First-principles data

Pb2CdS3 (Immm), +1.5% equibiaxial strain in (001) | HSE06 | computed energy band gap 1.15 eV
YScZnIn (F-43m) | r²SCAN | computed energy band gap 0.00 eV
Ba2CN2Br2 (C2/m), -1.5% equibiaxial strain in (001) | PBEsol | computed energy band gap 3.93 eV
calcium peroxide (Pna21), -1% equibiaxial strain in (001) | BLYP | computed energy band gap 3.15 eV
Ti3Ir2NiGa2Al (Amm2) | HSE06 | computed energy band gap 0.00 eV
CsGeSbBr6 (P312) | optB88-vdW | computed energy band gap 2.67 eV
scandium tantalate (Pnc2) | PBEsol | computed energy band gap 3.61 eV
V (Fddd) | r2SCAN+SOC | computed energy band gap 0.00 eV; vs experiment: V (Im-3m): band gap 0 eV (a metal, no gap)
In8SnPb (C2/m), -2.4% biaxial strain in the (010) plane | optB88-vdW | computed energy band gap 0.00 eV
Ta3Mo4 (R-3m) | PBEsol | computed energy band gap 0.00 eV
HfRuBr6 (P-31m) | r2SCAN+D3(BJ) | computed energy band gap 1.79 eV
In2Al3As2Sb3 (R3m) | r2SCANh | computed energy band gap 1.08 eV